amorphous Ga-Zn oxide (Ga:Zn = 2:1), O atom (bonded to 2 Ga and 1 Zn; 3.21 Å from the defect) at interstitial H (charge +1; as a hydroxyl; nearest metals Ga at 2.4 Å, Ga at 2.4 Å, Ga at 2.6 Å, Ga at 2.9 Å and Ga at 2.9 Å) by HSE06 on r2SCAN geometries (remark: such values missed their lab check; a learned potential made the glass; includes a lasting rearrangement of the glass) → ¹⁷O quadrupole coupling C_Q (eQV_zz/h) 5.86 MHz
amorphous In-Zn mixed oxide with a molar In-to-Zn ratio of 2:1, O atom (bonded to 2 In and 2 Zn at 1.99 to 2.17 Å), melt-quench model no. 6, without defects by LAK on r2SCAN geometries (remark: such values missed their lab check; a learned potential made the glass) → ¹⁷O quadrupole coupling C_Q (eQV_zz/h) -2.08 MHz
amorphous InGaZnO_x (In/Ga/Zn molar ratio 1/1/4), O atom (bonded to 1 In, 1 Ga and 2 Zn at 1.90 to 2.25 Å), melt-quench model no. 6, without defects by LAK on r2SCAN geometries (remark: such values missed their lab check; a learned potential made the glass) → ¹⁷O quadrupole coupling C_Q (eQV_zz/h) 2.86 MHz
amorphous InGaZnO_x (In/Ga/Zn molar ratio 10/1/1), O atom (bonded to 3 In and 1 Zn at 2.08 to 2.22 Å), melt-quench model no. 5, without defects by r2SCAN with semicore states (remark: such values missed their lab check; a learned potential made the glass) → ¹⁷O quadrupole coupling C_Q (eQV_zz/h) -4.29 MHz
amorphous InGaZnO_x (In/Ga/Zn molar ratio 3/2/1), O atom (bonded to 3 In and 1 Ga at 1.94 to 2.50 Å), melt-quench model no. 5, without defects by r2SCAN with semicore states (remark: such values missed their lab check; a learned potential made the glass) → ¹⁷O quadrupole coupling C_Q (eQV_zz/h) 3.94 MHz
amorphous Ga-Zn mixed oxide with a molar Ga-to-Zn ratio of 5:1, O atom (bonded to 2 Ga and 1 Zn; 3.48 Å from the defect) at interstitial H (charge -1; as H on metal; nearest metals Ga at 1.6 Å, Ga at 1.6 Å, Ga at 2.9 Å, Ga at 3.0 Å and Ga at 3.3 Å) by DFT (r2SCAN) (remark: such values missed their lab check; a learned potential made the glass; usually not the lowest form at this charge) → ¹⁷O quadrupole coupling C_Q (eQV_zz/h) 6.15 MHz, η (EFG) 0.47
amorphous In-Ga oxide (In:Ga = 1:2), O atom (neighbours Ga at 1.88 Å (which has 3 O), Ga at 1.88 Å (4 O), Ga at 1.92 Å (4 O); 2.52 Å from the defect) at an O vacancy holding one H (charge -1; as H on metal; the missing O was bonded to 3 Ga; nearest metals Ga at 1.6 Å, Ga at 2.1 Å, Ga at 2.9 Å, In at 3.1 Å and In at 3.4 Å) by DFT (r2SCAN) (remark: such values missed their lab check; a learned potential made the glass; metals trap two of the electrons, and in HSE06 such forms are almost never as stable as charge +1; includes a lasting rearrangement of the glass) → ¹⁷O quadrupole coupling C_Q (eQV_zz/h) 5.86 MHz, η (EFG) 0.10
amorphous InGaZnO_x (In/Ga/Zn molar ratio 1/4/1), O atom (bonded to 2 Ga and 1 Zn; 3.52 Å from the defect) at an O vacancy (charge 0; the missing O was bonded to 3 Ga and 1 Zn; nearest metals Ga at 1.4 Å, Ga at 1.8 Å, Ga at 2.4 Å, Zn at 2.5 Å and Ga at 3.7 Å) by HSE06 on r2SCAN geometries (remark: such values missed their lab check; a learned potential made the glass) → ¹⁷O quadrupole coupling C_Q (eQV_zz/h) -5.21 MHz
amorphous In-Ga-Zn oxide (In:Ga:Zn = 1:2:1), O atom (bonded to 2 In and 1 Zn; 3.49 Å from the defect) at an O vacancy (charge 0; the missing O was bonded to 2 In and 1 Ga; nearest metals Zn at 1.5 Å, Ga at 1.8 Å, In at 2.2 Å, In at 2.4 Å and In at 3.7 Å) by LAK on r2SCAN geometries (remark: such values missed their lab check; a learned potential made the glass) → ¹⁷O quadrupole coupling C_Q (eQV_zz/h) -3.60 MHz
amorphous InGaZnO_x (In/Ga/Zn molar ratio 1/3/2), O atom (neighbours Ga at 1.89 Å (which has 4 O), Zn at 1.93 Å (3 O), Ga at 1.96 Å (5 O); 2.99 Å from the defect) at an O vacancy (charge 0; the missing O was bonded to 2 Ga and 1 Zn; nearest metals Ga at 1.5 Å, Ga at 1.6 Å, Zn at 1.9 Å, Ga at 3.5 Å and Zn at 3.5 Å) by HSE06 on r2SCAN geometries (remark: such values missed their lab check; a learned potential made the glass) → ¹⁷O quadrupole coupling C_Q (eQV_zz/h) 5.11 MHz, η (EFG) 0.23
amorphous InGaZnO_x (In/Ga/Zn molar ratio 2/1/3), O atom (bonded to 1 In, 1 Ga and 1 Zn; 2.81 Å from the defect) at interstitial H (charge +1; as a hydroxyl; nearest metals In at 2.7 Å, In at 2.8 Å, Zn at 2.8 Å, Zn at 2.8 Å and Ga at 3.1 Å) by DFT (r2SCAN) (remark: such values missed their lab check; a learned potential made the glass; includes a lasting rearrangement of the glass) → ¹⁷O quadrupole coupling C_Q (eQV_zz/h) 5.43 MHz, η (EFG) 0.19
amorphous In-Ga mixed oxide with a molar In-to-Ga ratio of 1:5, O atom (bonded to 3 Ga; 2.38 Å from the defect) at an O vacancy holding two H (charge 0; as two H on metals; the missing O was bonded to 3 Ga; nearest metals Ga at 1.9 Å, Ga at 1.9 Å, Ga at 2.1 Å, Ga at 3.1 Å and Ga at 3.6 Å) by LAK on r2SCAN geometries (remark: such values missed their lab check; a learned potential made the glass) → ¹⁷O quadrupole coupling C_Q (eQV_zz/h) 5.75 MHz
amorphous Ga-Zn mixed oxide with a molar Ga-to-Zn ratio of 1:5, O atom (bonded to 2 Ga and 2 Zn; to 2 Ga and 1 Zn without the defect; 3.09 Å from the defect) at interstitial H (charge -1; as a hydroxyl; nearest metals Ga at 2.3 Å, Zn at 2.6 Å, Zn at 2.7 Å, Ga at 2.7 Å and Ga at 3.4 Å) by HSE06 on r2SCAN geometries (remark: such values missed their lab check; a learned potential made the glass; metals trap two of the electrons, and in HSE06 such forms are almost never as stable as charge +1; the sign means little, as η is near 1) → ¹⁷O quadrupole coupling C_Q (eQV_zz/h) 4.25 MHz
amorphous InGaZnO_x (In/Ga/Zn molar ratio 3/1/2), O atom (of a hydroxyl; neighbours Zn at 2.07 Å (which has 4 O), Zn at 2.07 Å (4 O), In at 2.26 Å (6 O); H at 0.967 Å; 0.97 Å from the defect) at an O vacancy holding two H (charge +2; as one H on metal and a hydroxyl; the missing O was bonded to 4 In; nearest metals In at 2.1 Å, In at 2.3 Å, In at 2.3 Å, In at 2.6 Å and Ga at 3.5 Å) by DFT (r2SCAN) (remark: such values missed their lab check; a learned potential made the glass) → ¹⁷O quadrupole coupling C_Q (eQV_zz/h) -6.45 MHz, η (EFG) 0.47
amorphous InGaZnO_x (In/Ga/Zn molar ratio 5/1/3), O atom (bonded to 2 In and 1 Zn; 3.88 Å from the defect) at interstitial H (charge -1; as a hydroxyl; nearest metals In at 2.5 Å, In at 2.5 Å, Zn at 2.5 Å, In at 2.6 Å and In at 2.7 Å) by HSE06 on r2SCAN geometries (remark: such values missed their lab check; a learned potential made the glass; it may ionize in a larger cell; metals trap two of the electrons, and in HSE06 such forms are almost never as stable as charge +1; includes a lasting rearrangement of the glass) → ¹⁷O quadrupole coupling C_Q (eQV_zz/h) 4.88 MHz
amorphous Ga-Zn mixed oxide with a molar Ga-to-Zn ratio of 1:1, O atom (bonded to 2 Ga and 1 Zn; 2.82 Å from the defect) at an O vacancy holding one H (charge -1; as H on metal; the missing O was bonded to 2 Ga and 1 Zn; nearest metals Ga at 1.2 Å, Ga at 1.7 Å, Zn at 2.7 Å, Ga at 3.5 Å and Zn at 3.6 Å) by LAK on r2SCAN geometries (remark: such values missed their lab check; a learned potential made the glass; metals trap two of the electrons) → ¹⁷O quadrupole coupling C_Q (eQV_zz/h) 5.01 MHz
amorphous InGaZnO_x (In/Ga/Zn molar ratio 4/1/1), O atom (bonded to 1 In and 2 Zn; 2.51 Å from the defect) at interstitial H (charge -1; as H on metal; nearest metals Zn at 1.8 Å, In at 1.8 Å, Zn at 3.2 Å, Ga at 3.4 Å and Ga at 3.7 Å) by DFT (r2SCAN) (remark: such values missed their lab check; a learned potential made the glass; usually not the lowest form at this charge; includes a lasting rearrangement of the glass) → ¹⁷O quadrupole coupling C_Q (eQV_zz/h) 4.88 MHz, η (EFG) 0.27
In2O3 (amorphous), O atom (bonded to 4 In; 3.85 Å from the defect) at an O vacancy (charge +2; the missing O was bonded to 3 In; nearest metals In at 2.2 Å, In at 2.4 Å, In at 2.6 Å, In at 3.0 Å and In at 3.4 Å) by LAK on r2SCAN geometries (remark: such values missed their lab check; a learned potential made the glass) → ¹⁷O quadrupole coupling C_Q (eQV_zz/h) -3.22 MHz
amorphous In-Ga-Zn oxide (In:Ga:Zn = 5:1:6), O atom (bonded to 2 In, 1 Ga and 1 Zn; 3.04 Å from the defect) at an O vacancy holding two H (charge 0; as one H on metal and a hydroxyl; the missing O was bonded to 2 In and 1 Ga; nearest metals Ga at 1.9 Å, In at 2.3 Å, In at 2.5 Å, Zn at 3.2 Å and Zn at 3.8 Å) by LAK on r2SCAN geometries (remark: such values missed their lab check; a learned potential made the glass; it may ionize in a larger cell) → ¹⁷O quadrupole coupling C_Q (eQV_zz/h) 2.38 MHz
amorphous In-Zn mixed oxide with a molar In-to-Zn ratio of 1:5, O atom (bonded to 1 In and 3 Zn; 3.07 Å from the defect) at an O vacancy (charge 0; the missing O was bonded to 2 In and 2 Zn; nearest metals In at 1.7 Å, Zn at 1.9 Å, Zn at 2.1 Å, In at 2.9 Å and Zn at 3.2 Å) by DFT (r2SCAN) (remark: such values missed their lab check; a learned potential made the glass; it may ionize in a larger cell) → ¹⁷O quadrupole coupling C_Q (eQV_zz/h) -1.60 MHz, η (EFG) 0.75
amorphous Ga-Zn mixed oxide with a molar Ga-to-Zn ratio of 1:2, O atom (bonded to 5 Zn; to 4 Zn without the defect; 3.59 Å from the defect) at an O vacancy holding two H (charge +2; as one H on metal and a hydroxyl; the missing O was bonded to 1 Ga and 3 Zn; nearest metals Ga at 1.7 Å, Zn at 2.1 Å, Zn at 2.3 Å, Zn at 2.9 Å and Ga at 3.4 Å) by LAK on r2SCAN geometries (remark: such values missed their lab check; a learned potential made the glass) → ¹⁷O quadrupole coupling C_Q (eQV_zz/h) 2.01 MHz
Ga2O3 (amorphous), O atom (bonded to 3 Ga; 3.15 Å from the defect) at interstitial H (charge +1; as a hydroxyl; nearest metals Ga at 2.5 Å, Ga at 2.5 Å, Ga at 2.7 Å, Ga at 2.9 Å and Ga at 3.1 Å) by LAK on r2SCAN geometries (remark: such values missed their lab check; a learned potential made the glass) → ¹⁷O quadrupole coupling C_Q (eQV_zz/h) 5.13 MHz
InGaZnO4 (amorphous), O atom (bonded to 3 In and 1 Zn; 3.13 Å from the defect) at an O vacancy with one H 2.2 Å away (charge -1; as H on metal; the missing O was bonded to 1 In, 1 Ga and 1 Zn; the metals nearest to the vacant site are In at 1.6 Å, Ga at 1.7 Å, Zn at 2.5 Å, Zn at 2.7 Å and Ga at 3.7 Å) by HSE06 on r2SCAN geometries (remark: such values missed their lab check; a learned potential made the glass; metals trap two of the electrons, and in HSE06 such forms are almost never as stable as charge +1; the sign means little, as η is near 1) → ¹⁷O quadrupole coupling C_Q (eQV_zz/h) -2.68 MHz
amorphous In-Zn mixed oxide with a molar In-to-Zn ratio of 5:1, O atom (bonded to 4 In; 3.91 Å from the defect) at interstitial H (charge +1; as a hydroxyl; nearest metals In at 2.5 Å, In at 2.6 Å, In at 2.7 Å, In at 2.8 Å and Zn at 2.9 Å) by DFT (r2SCAN) (remark: such values missed their lab check; a learned potential made the glass) → ¹⁷O quadrupole coupling C_Q (eQV_zz/h) 2.15 MHz, η (EFG) 0.44
amorphous InGaZnO_x (In/Ga/Zn molar ratio 2/3/1), O atom (neighbours Ga at 1.80 Å (which has 4 O), Ga at 1.85 Å (4 O), In at 2.28 Å (5 O); 3.38 Å from the defect) at an O vacancy (charge +2; the missing O was bonded to 1 In and 2 Ga; nearest metals Ga at 2.4 Å, In at 2.5 Å, Ga at 3.4 Å, In at 3.4 Å and Ga at 3.4 Å) by HSE06 on r2SCAN geometries (remark: such values missed their lab check; a learned potential made the glass; includes a lasting rearrangement of the glass) → ¹⁷O quadrupole coupling C_Q (eQV_zz/h) 3.62 MHz, η (EFG) 0.17
amorphous InGaZnO_x (In/Ga/Zn molar ratio 1/1/2), O atom (bonded to 2 Ga and 1 Zn; 1.82 Å from the defect) at interstitial H (charge -1; as a hydroxyl; nearest metals Zn at 2.5 Å, Ga at 2.5 Å, Zn at 2.6 Å, Ga at 2.7 Å and Zn at 2.8 Å) by DFT (r2SCAN) (remark: such values missed their lab check; a learned potential made the glass; metals trap two of the electrons, and in HSE06 such forms are almost never as stable as charge +1; includes a lasting rearrangement of the glass) → ¹⁷O quadrupole coupling C_Q (eQV_zz/h) 4.84 MHz, η (EFG) 0.33
amorphous In-Ga mixed oxide with a molar In-to-Ga ratio of 2:1, O atom (bonded to 1 In and 2 Ga; 2.54 Å from the defect) at interstitial H (charge +1; as a hydroxyl; nearest metals Ga at 2.4 Å, In at 2.6 Å, Ga at 2.8 Å, Ga at 2.9 Å and In at 3.0 Å) by HSE06 on r2SCAN geometries (remark: such values missed their lab check; a learned potential made the glass) → ¹⁷O quadrupole coupling C_Q (eQV_zz/h) 5.93 MHz
amorphous InGaZnO_x (In/Ga/Zn molar ratio 3/1/1), O atom (bonded to 1 In, 1 Ga and 1 Zn at 1.85 to 2.25 Å), melt-quench model no. 7, without defects by r2SCAN with semicore states (remark: such values missed their lab check; a learned potential made the glass) → ¹⁷O quadrupole coupling C_Q (eQV_zz/h) 2.02 MHz
amorphous In-Zn mixed oxide with a molar In-to-Zn ratio of 1:2, O atom (of a hydroxyl; neighbours Zn at 2.01 Å (which has 5 O), In at 2.16 Å (6 O); H at 0.971 Å; 0.97 Å from the defect) at interstitial H (charge -1; as a hydroxyl; nearest metals Zn at 2.2 Å, In at 2.5 Å, Zn at 2.5 Å, Zn at 2.6 Å and Zn at 2.7 Å) by HSE06 on r2SCAN geometries (remark: such values missed their lab check; a learned potential made the glass; it may ionize in a larger cell; metals trap two of the electrons, and in HSE06 such forms are almost never as stable as charge +1; includes a lasting rearrangement of the glass) → ¹⁷O quadrupole coupling C_Q (eQV_zz/h) -6.12 MHz, η (EFG) 0.57
amorphous InGaZnO_x (In/Ga/Zn molar ratio 1/3/6), O atom (bonded to 1 In, 1 Ga and 2 Zn; 3.31 Å from the defect) at an O vacancy holding two H (charge +2; as one H on metal and a hydroxyl; the missing O was bonded to 4 Zn; nearest metals Zn at 1.8 Å, Zn at 2.1 Å, Zn at 2.7 Å, Zn at 2.9 Å and Ga at 3.5 Å) by LAK on r2SCAN geometries (remark: such values missed their lab check; a learned potential made the glass) → ¹⁷O quadrupole coupling C_Q (eQV_zz/h) -3.45 MHz
amorphous In-Ga mixed oxide with a molar In-to-Ga ratio of 3:1, O atom (bonded to 4 In; 3.41 Å from the defect) at an O vacancy with one H 2.6 Å away (charge -1; as H on metal; the missing O was bonded to 3 In; the metals nearest to the vacant site are In at 1.6 Å, In at 2.2 Å, In at 2.5 Å, In at 2.8 Å and Ga at 3.0 Å) by DFT (r2SCAN) (remark: such values missed their lab check; a learned potential made the glass; it may ionize in a larger cell; metals trap two of the electrons, and in HSE06 such forms are almost never as stable as charge +1) → ¹⁷O quadrupole coupling C_Q (eQV_zz/h) -1.51 MHz, η (EFG) 0.67